TaO2F (P3121); r2SCAN; energy of formation -3.3 eV/atom
SrGe2O5 (Cmce); r2SCAN; energy of formation -2.2 eV/atom
orthorhombic AuPt$_2$Sr$_2$ (Immm, #71); r2SCAN; energy of formation -0.9 eV/atom
monoclinic Cu$_5$Cs$_3$O$_4$ (P2$_1$, #4); r²SCAN+U; energy of formation -1.0 eV/atom
rhombohedral RhNaS$_2$ (R$\bar{3}$m, #166); r2SCAN; energy of formation -0.9 eV/atom
orthorhombic Be$_5$MgAs$_2$Se$_3$ (Imm2, #44); r²SCAN+rVV10; energy of formation -0.6 eV/atom
tetragonal Au$_2$Cu$_3$ (I4/mmm, #139); r²SCAN+rVV10; energy of formation 0.0 eV/atom
rhombohedral ZnMgTe$_2$ (R3m, #160); r²SCAN+rVV10; energy of formation -0.8 eV/atom